Calculated properties

Q: What does r2SCAN on HSE06 geometries give for a Ta-for-Al substitution in alpha-aluminum oxide (R$\bar{3}$c, No. 167) (charge -3, spin 1/2, about C1 symmetry, nucleus: O with 3 Al at 1.75 to 1.89 Å and 1 Ta at 2.10 Å, 2.1 Å from the atom with the most spin) (remark: this charge is never the stable one)?
A: The ¹⁷O quadrupole coupling constant is 2.54 MHz and the spin density integrated over the atom's Voronoi cell is 0.067 electrons.

Task: estimate the r2SCAN+rVV10 result for the band of the symmetric N-H stretch of hydrogen-bonded NH2 bonded to Ru and Si (one mode per cell) at the reacting site after the step Ru(dmbd)(CO)3 → Ru(dmbd)(CO)2* + CO (dmbd = 2,3-dimethylbutadiene) on (0001) face of beta-Si$_{3}$N$_{4}$ carrying 6.0 NH$_{2}$ sites and 6.0 NH sites per nm² (1.5 nm² cell) (remark: not checked against measurements; the product may have lower forms).
Answer: IR intensity per cell with the field normal to the surface 13 km/mol

Task: estimate the ωB97M-V//r2SCAN+rVV10 result for the ligand transfer F* + AlCl(CH3)2 → CH3* + AlFCl(CH3), which hands CH3 to a top In atom (originally bonded to 3 O and 3 F; already with 2 CH3 in place of as many F; already 2.7 Å from its original site) on fluorinated bixbyite In2O3(111), with 3.4 F per nm² (1.78 nm² cell) (remark: not checked against measurements; other bonds change too).
Answer: ΔE$_{r}$ from isolated reactants to desorbed products -0.16 eV, ΔE$_{rxn}$ (separated reactants → adsorbed products, before desorption) -2.24 eV and reaction energy of the product desorption step 2.09 eV

Q: What does DFT-HSE06 give for a Mo-for-Ti substitution in rutile (titania) (net spin 0 μB at charge +2 and 1 μB at charge +1) (remark: depends on the cell's size; such barriers missed their lab check, and real ones can be far lower)?
A: The Marcus barrier height for electron trapping at the defect with charge +2 is 0.00 eV.

Q: What does DFT-r2SCAN give for InGaZnO$_{4}$:Ti (R3m, 25% substitution on the Zn site, [Ti] = 3.1×10²¹ cm⁻³) (crystal with Ga and Zn in separate layers, periodic array of neutral dopants, at the undoped r2SCAN lattice, site symmetry m) (remark: not checked against measurements; another form is close in energy, and other methods may prefer it)?
A: The average distance from Ti to its nearest neighbors is 2.018 Å, the smallest first-neighbour distance around titanium is 1.900 Å, the longest bond distance from Ti to its first coordination shell is 2.240 Å, the Ti displacement from the substitutional site is 0.14 Å, the magnetic moment per impurity atom is 1.04 Bohr magnetons and the mean undoped-host bond length at the substitution site is 1.987 Å.

Task: estimate the r2SCAN molecular dynamics result for a recoiling O atom in disilicon dinitride oxide (sinoite structure, axes c < b < a, bonded to 2 Si, 200-atom cell at 0 K, kicked about 3° off [100], 18° from pointing at a bonded neighbour, on a line that passes 0.5 Å from the Si atom 1.6 Å ahead, one trajectory after a recoil of 35.7 eV).
Answer: distance between the recoiling atom and its original site 27.63 fs into the recoil 2.15 Å, distance between the recoiling atom and its original site 42.29 fs into the recoil 3.05 Å, distance between the recoiling atom and its original site 62.03 fs into the recoil 3.43 Å, distance between the recoiling atom and its original site 93.98 fs into the recoil 3.98 Å, distance between the recoiling atom and its original site 139.11 fs into the recoil 3.42 Å and distance between the recoiling atom and its original site 208.19 fs into the recoil 2.80 Å

Q: What does HSE06 ΔSCF on r2SCAN geometries give for an O atom (neighbours Ga at 1.92 Å (which has 5 O), Zn at 1.97 Å (5 O), Zn at 1.98 Å (4 O), Zn at 2.08 Å (4 O)) in amorphous In-Ga-Zn-O (In:Ga:Zn = 1:3:6) (defect-free, quenched sample 5) (remark: not checked against measurements; a learned potential made the glass)?
A: The core-electron binding energy shift ΔCEBE of O 1s from the O mean in the defect-free film is -0.12 eV.

Q: What does ωB97M-V/C-PCM//B3LYP-D4 give for aqueous-phase silicon–nitrogen bond scission by two HF in silicon nitride modeled as the Si(NHSiH$_{3}$)(NH$_{2}$)$_{2}$-NH$_{2}$ cluster (3 further explicit waters, etchant at 1 mol/L, its parts already together, associative path) (remark: this method missed its lab check)?
A: The Gibbs free energy of TS3 (Si–O bond formation with H transfer) relative to the separated reactants at 25 °C is -24.7 kJ/mol, the relative Gibbs energy of intermediate 4 (adduct, 25 °C, separated reactants taken as zero) is -57.5 kJ/mol, the Gibbs free energy of the fifth intermediate (adduct) relative to the separated reactants at 25 °C is -46.5 kJ/mol, the Gibbs free energy of the fourth transition state (H transfer) relative to the separated reactants at 25 °C is -46.7 kJ/mol, the relative Gibbs energy of adduct IM6 at 25 °C (separated reactants = 0) is -103.1 kJ/mol and the G(TS5, Si–N cleavage) − G(separated reactants) at 25 °C is -72.5 kJ/mol.

Task: estimate the PBEsol on HSE06 geometries result for a Si dangling bond (backed by three N) (charge +1; 0.6 Å into the amorphous Si3N4 from the interface at the N face (000-1) of GaN; nearest its centre are Si at 0.0 Å, N at 1.7 Å and N at 1.8 Å) in a stack of Si$_{3}$N$_{4}$/GaN (polar faces) (remark: atoms' shifts narrowly missed their lab check; one small model of the interface).
Answer: defect-induced initial-state Si 2p core-level shift for one atom 0.0 Å from the defect center 1.10 eV, defect-induced initial-state N 1s core-level shift for one atom 1.7 Å from the defect center 0.25 eV, defect-induced initial-state N 1s binding-energy shift for one atom 1.8 Å from the defect center (lower-valued of 2 site types at that distance) 0.34 eV, change in N 1s binding energy on introducing the defect (initial-state model, single atom, higher in value of 2 kinds of site 1.8 Å from the defect centre) 0.57 eV, defect-induced initial-state N 1s core-level shift for one atom 1.9 Å from the defect center 1.78 eV and defect-induced initial-state Ga 2p core-level shift for one atom 2.5 Å from the defect center 0.95 eV

Task: estimate the binary-encounter-Bethe (BEB) theory on G0W0 levels//ωB97X-D3(BJ) result for gaseous Al(NEt2)2 (name: bis(diethylamido)aluminium) (remark: not checked against measurements).
Answer: total electron-impact ionization cross section at 8 eV 0.149 Å², total electron-impact ionization cross section at 10 eV 1.14 Å², total electron-impact ionization cross section at 12 eV 2.26 Å², total electron-impact ionization cross section at 15 eV 5.65 Å², total electron-impact ionization cross section at 20 eV 12.9 Å² and total electron-impact ionization cross section at 30 eV 23.3 Å²

Q: What does r2SCAN+rVV10 give for layered hexagonal AlN co-doped with 8.33 cat% Ca and 8.33 cat% Zr, held flat (clamped to the wurtzite phase's (0001) plane at +1% biaxial strain, one quasi-random Al40Ca4Zr4N48 cell) (remark: the same calculation in HSE06 missed its lab check)?
A: The computed E$_{gap}$ (counting any defect levels) is 1.89 eV.

Q: What does rev-vdW-DF2 on r2SCAN+rVV10 geometries give for the reaction Ga-O + NH3 → Ga-NH2 + H-O of one molecule with one Ga-O bond in InGaZnO$_{4}$ (amorphous) (at one 1.85 Å bond picked for a low product, with the attacked Ga bonded to 5 O, and the leaving O to 1 Ga and 2 In at angles of 97° and 150° to the bond) (remark: not checked against measurements; a learned potential made the glass; other bonds change too; the search is unsure in glasses with a metal; includes a lasting rearrangement of the glass)?
A: The energy of the unreacted molecule adjacent to the bond vs. the isolated molecule and guest-free glass is 0.03 eV.

Q: What does r2SCAN+rVV10 give for a Ge dangling bond (backed by two Si and one Ge) near the interface of SiO2 on relaxed Si0.25Ge0.75(001) (1.4 Å into the Si0.25Ge0.75 from interface 1, total charge 0, reaction: Ge• + NH3 → Ge-NH2 + H) (remark: one path at one site in one model; the released atom ends up bonded, not free; an end point may not be fully relaxed; the products have a lower arrangement; not checked against measurements)?
A: The energy of the reaction-path end point relative to the neutral dangling bond and NH$_{3}$ at infinite separation is 0.73 eV.

Task: estimate the r2SCAN+rVV10//rev-vdW-DF2 result for RhCl(PF3)2* → RhCl(PF3)* + PF3* on Rh(211) precovered with 5.6 Al atoms/nm² (1.78 nm² cell) (remark: the same calculation in rev-vdW-DF2 missed its lab check on clean surfaces' barriers; an adsorbed state may be short-lived; it may split as it lands; the slab's lower magnetic state isn't used).
Answer: activation barrier relative to the adsorbed reactant 0.47 eV

Task: estimate the DFT-HSE06 result for extra O atom at an interstitial site near the amorphous SiO$_{2}$/amorphous InGaZnO$_{4}$ interface (1.2 Å into the amorphous InGaZnO4 from interface 1, bonded to 1 In + 1 O at charge +2, bonded to 2 Ga + 1 In at charge -2) (remark: one site in one model; the glass itself may hold the carrier; the defect moves or rebonds away from this site; not converged with the cell's size; this method missed its lab check).
Answer: Fermi level above the amorphous InGaZnO$_{4}$ VBM at which charge states 0 and -2 have equal formation energy 1.97 eV, thermodynamic transition level (0/-2), energy below the conduction band minimum of amorphous InGaZnO$_{4}$ 0.65 eV, Fermi level above the amorphous SiO$_{2}$ VBM at which charge states 0 and -2 have equal formation energy 2.35 eV and thermodynamic transition level (0/-2), energy below the conduction band minimum of amorphous SiO$_{2}$ 5.13 eV

Task: estimate the r2SCAN ΔSCF on HSE06 geometries result for an O atom (bonded to 1 Al at 1.82 Å and 2 Zr at 2.08 to 2.13 Å; 2.5 Å from the defect's centre; at the interface) at an O vacancy (charge 0; 1.8 Å into the amorphous ZrO2 from the interface) in a stack of amorphous ZrO$_{2}$ on an amorphous Al$_{2}$O$_{3}$ substrate (remark: atoms' shifts narrowly missed their lab check; one small model of the interface).
Answer: O 1s CLS vs. mean BE inside defect-free a-ZrO$_{2}$ 0.28 eV

Task: estimate the r2SCAN+rVV10 result for an O atom (bonded to C and Si) of intact adsorbed Si(OEt)4 on bare monoclinic HfO2(-111) (coverage 0.76 per nm²).
Answer: interatomic distance between bonded O and C atoms 1.42 Å, interatomic distance between bonded O and Si atoms 1.68 Å and vertical offset Δz from the highest non-H atom of the pre-adsorption surface 2.9 Å

Q: What does DFT-r2SCAN give for an O atom (bonded to 2 Ga and 1 Zn; 3.11 Å from the defect) at an O vacancy holding one H (charge +1; as H on metal; the missing O was bonded to 1 In and 2 Ga; nearest metals Ga at 1.7 Å, In at 2.7 Å, Ga at 2.9 Å, Ga at 3.0 Å and Zn at 3.1 Å) in amorphous In-Ga-Zn oxide (In:Ga:Zn = 1:2:1) (remark: such values missed their lab check; a learned potential made the glass)?
A: The ¹⁷O QCC (C_Q) is -4.84 MHz and the EFG asymmetry parameter η is 0.79.

Q: What does r2SCAN-D4//ωB97X-D3(BJ) (ωB97X-V for some structures) give for the gas-phase reaction WCl5 + cyclo[OSiH2OSiH2OSiH2OSiH2] → W(OSiH2OSiH2OSiH2OSiH2Cl)Cl4 (second reactant: a molecular model of a siloxane ring of four Si; surface modeled: silica) (remark: not checked against measurements; strong spin-orbit coupling is left out)?
A: The ΔH‡(298 K) relative to separated reactants on the doublet surface is 30.1 kJ/mol.

Task: estimate the G0W0@ωB97X-D3(BJ)//ωB97X-D3(BJ) result for gaseous SnH2(NH3) (name: amminedihydridotin).
Answer: E$_{B}$ of occupied level 1 (numbered from the HOMO, degenerate levels grouped) 7.7 eV

Q: What does PBEsol on r2SCAN geometries give for a recoiling P atom in indium(III) phosphide (F$\bar{4}$3m, No. 216) (bonded to 4 In, 144-atom cell at 0 K, kicked about 3° off [-1-1-1], 3° from pointing at a bonded neighbour, on a line that passes 0.1 Å from the In atom 2.5 Å ahead, one trajectory after a recoil of 17.2 eV) (remark: not checked against measurements; may be off, as a trajectory didn't conserve energy well)?
A: The maximum potential energy along the trajectory relative to the perfect crystal is 13.02 eV.

Q: What does r2SCAN+rVV10//rev-vdW-DF2 give for the reaction AlCpCl* → AlCl* + (Cp)* on Al-terminated D023-ZrAl3(110) (remark: this method puts whole depositions too far uphill)?
A: The ΔE$_{rxn}$ (species adsorbed separately) is 0.21 eV.

Task: estimate the rev-vdW-DF2//r2SCAN+rVV10 result for the reaction F(g) → F(surface) on rearranged form of bare C54-TiSi$_{2}$(001), after adsorbing 7.7 F per nm² (1.57 nm² cell) (remark: not checked against measurements; a rebuilt layer, which a real surface needn't reach).
Answer: integral reaction energy at this coverage, averaged from zero coverage -5.40 eV

Task: estimate the r2SCAN-D4//ωB97X-D3(BJ) result for the abstraction reaction SiH(CH$_{3}$)$_{3}$ + CF$_{3}$ → Si(CH$_{3}$)$_{3}$ + CHF$_{3}$ in the gas phase (remark: the same calculation in ωB97M-V missed its lab check on activation energies).
Answer: ΔH‡(298 K) relative to separated reactants on the doublet surface 2.8 kJ/mol

Task: estimate the rev-vdW-DF2 result for detachment of CH$_{3}$CH(CH$_{3}$)NCHCHNC(CH$_{3}$)CH$_{3}$ from the Ni adatom of Ni(CH$_{3}$CH(CH$_{3}$)NCHCHNC(CH$_{3}$)CH$_{3}$)* on Ni(111), with CH$_{3}$CH(CH$_{3}$)NCHCHNC(CH$_{3}$)CH$_{3}$ remaining on the surface (remark: this method puts whole depositions too far uphill).
Answer: ΔE$_{rxn}$ (species adsorbed separately) 0.25 eV

Q: What does HSE06 on r2SCAN geometries give for an In atom (bonded to 5 O at 2.08 to 2.27 Å) in amorphous In-Ga-Zn-O (In:Ga:Zn = 3:1:1) (defect-free, quenched sample 5) (remark: such values missed their lab check, which had only other elements; a learned potential made the glass)?
A: The nuclear quadrupole interaction constant C_Q(¹¹⁵In) is -203 MHz.

Q: What does RPBE give for Mo diffusion along the coincidence interface of Ir(111) with Ti-terminated TiN(111) (matched at 16:13 surface cells, rotated by 13.9°, TiN strained by 0.8% and 0.8%) (remark: the same calculation in r2SCAN missed its lab check; an idealized interface; metastable, as the host can rebuild around the defect)?
A: The Q = E$_{f}$ + E$_{m}$ along [$\bar{1}$01] (E$_{f}$ = 0 if no defect must form) is 3.92 eV, the Q = E$_{f}$ + E$_{m}$ along [1$\bar{2}$1] (E$_{f}$ = 0 if no defect must form) is 3.92 eV, the change in diffusion activation energy from bulk to boundary (direction of lowest activation energy) is -0.46 eV and the Q$_{gb}$,min − Q$_{bulk}$ + E$_{seg}$ is -0.27 eV.

Task: estimate the PBE0-D3(BJ)//ωB97X-D3(BJ) result for the gas-phase reaction Mo(MeCp)(CO)(NO) + SiH3NHSiH3 → MoH(N(SiH3)2)(MeCp)(CO)(NO) (second reactant: a molecular model of an imide bridge; surface modeled: silicon nitride) (remark: not checked against measurements; the path may end in a higher isomer of the product).
Answer: Δ$_{r}$H(298 K) -90.4 kJ/mol

Q: What does DFT-r2SCAN give for a Zn atom (neighbours O at 1.95, 2.05, 2.12 and 2.42 Å; H at 1.74 Å; nearest metal Ga at 2.96 Å; 1.74 Å from the defect) at an O vacancy with one H 2.3 Å away (charge -1; as H on metal; the missing O was bonded to 2 Ga and 1 Zn; the metals nearest to the vacant site are Ga at 1.6 Å, Ga at 1.8 Å, Zn at 2.5 Å, Zn at 2.9 Å and Zn at 3.3 Å) in amorphous gallium zinc oxide with an atomic Ga:Zn ratio of 1:5 (remark: such values missed their lab check; a learned potential made the glass; metals trap two of the electrons, and in HSE06 such forms are almost never as stable as charge +1)?
A: The C_Q (e²qQ/h) of ⁶⁷Zn is 38.7 MHz and the EFG asymmetry parameter η is 0.30.

Q: What does DFT-HSE06 give for a Ga dangling bond (backed by two As and one O) with added O near the interface of Al2O3 on cation-terminated In0.5Ga0.5As(001) (0.4 Å into the In0.5Ga0.5As from interface 1, the upper cation-terminated (001) face of In0.5Ga0.5As against Al2O3) (remark: one site in one model; the passivant also bonds to other atoms)?
A: The net spin moment, q = +1 is 0.00 Bohr magnetons, the shortest bond length of the O atom, to As, charge state +1 is 1.777 Å and the IAO charge on the oxygen atom (q = +1) is -0.79 e.

Q: What does DFT-PBEsol give for interstitial N at the coincidence interface of tetragonal MoSi2(110) with N-terminated wurtzite AlN(000-1) (one solute atom per 0.71 nm², matched at 4:9 surface cells, rotated by 0.1°, AlN strained by -2.8% and -3.1%) (remark: the same calculation in r2SCAN missed its lab check; an idealized interface, with no sites tried inside the AlN; on the faces it's nearly two separate defects; may depend strongly on the coverage; the conductor would break within itself first; the fracture surfaces are metastable)?
A: The Rice-Wang strengthening energy per solute atom (positive = strengthening, negative = embrittling), solute remaining on the MoSi$_{2}$ surface is -1.01 eV.

Q: What does r2SCAN molecular dynamics give for a recoiling Ga atom in gallium antimonide (F$\bar{4}$3m, No. 216) (bonded to 4 Sb, 144-atom cell at 0 K, kicked along [1 1 0.17], 28° from pointing at a bonded neighbour, on a line that passes 0.5 Å from the Ga atom 4.3 Å ahead) (remark: not checked against measurements)?
A: The TDE for any surviving defect is 11.4 eV and the minimum recoil energy to create a vacancy–interstitial pair of either the recoiling atom or another atom is 11.4 eV.